Calculated properties

According to r²SCAN+rVV10, Sm2O2S(0001) (P-3m1) with a Pt(100) (Fm-3m) overlayer, lattice match 2 has a minimum interfacial distance of 2.14 Å and an interface dipole (ID) of 1.91 eV. According to r²SCAN+rVV10, Co2FeAl(100) (Fm-3m) with a CrO2(100) (P42/mnm) overlayer has a W_sep of 3.42 J m-2, a minimum interfacial distance of 1.74 Å and a contact potential of 2.48 eV.